Computed values

r2SCAN+rVV10 run on TlBiI4 in P2/c (remark: the crystal is unstable) finished: reaction energy for release of solid iodine = 0.56 eV per I atom
r2SCAN+D4 run on ScTeI in Pmmn (remark: the crystal is unstable) finished: reaction energy for release of solid iodine = 1.31 eV per I atom
r2SCAN+D4 run on ZrNbI₅ in P-1 (remark: the crystal is unstable) finished: reaction energy for release of solid iodine = 0.87 eV per I atom
r2SCAN+rVV10 run on Ba₃PtI₄ in P6₃/m (remark: the crystal is unstable) finished: reaction energy for release of solid iodine = 2.26 eV per I atom
r2SCAN+D4 run on Hf₂I₃Br₃ in Pmmn finished: reaction energy for release of solid iodine = 1.23 eV per I atom
r2SCAN+rVV10 run on CsSnI₃ in Pnma (remark: the crystal is unstable) finished: reaction energy for release of solid iodine = 0.84 eV per I atom
rev-vdW-DF2 run on Cs₂PtI₆ in Fm-3m finished: reaction energy for release of solid iodine = 0.31 eV per I atom
r2SCAN+rVV10 run on Y6PdI10 in P-1 finished: reaction energy for release of solid iodine = 2.23 eV per I atom, weight loss as iodine in the first decomposition step = 26.6 %
optB86b-vdW run on InAlI₄ in I4₁/a (remark: the crystal is unstable) finished: reaction energy for release of solid iodine = 0.85 eV per I atom
optB86b-vdW run on Cs₅SbI₂ in P4/mmm (remark: the crystal is unstable) finished: reaction energy for release of solid iodine = 2.94 eV per I atom
r2SCAN+rVV10 run on CsSn₂I₅ in I4/mcm finished: reaction energy for release of solid iodine = 0.76 eV per I atom, weight loss as iodine in the first decomposition step = 25.3 %
r2SCAN+D4 run on ZrIBr in Pmma (remark: the crystal is unstable) finished: reaction energy for release of solid iodine = 1.41 eV per I atom
r2SCAN+rVV10 run on InI in Cmcm finished: reaction energy for release of solid iodine = 1.04 eV per I atom, weight loss as iodine in the first decomposition step = 52.5 %
rev-vdW-DF2 run on CsMgI₃ in Pm-3m (remark: the crystal is unstable) finished: reaction energy for release of solid iodine = 1.51 eV per I atom
optB86b-vdW run on GeSbSe2I in C2/m (remark: the crystal is unstable) finished: reaction energy for release of solid iodine = 0.42 eV per I atom
r2SCAN+rVV10 run on Lu₆PtI₁₀ in P-1 finished: reaction energy for release of solid iodine = 2.06 eV per I atom, weight loss as iodine in the first decomposition step = 50.5 %
r2SCAN+rVV10 run on In₂ZrI₆ in P4/mnc (remark: the crystal is unstable) finished: reaction energy for release of solid iodine = 0.97 eV per I atom
r2SCAN+rVV10 run on Ca2YI6 in P2/m (remark: the crystal is unstable) finished: reaction energy for release of solid iodine = 2.09 eV per I atom
r2SCAN+rVV10 run on KThI₄ in C2/c finished: reaction energy for release of solid iodine = 1.91 eV per I atom, weight loss as iodine in the first decomposition step = 48.9 %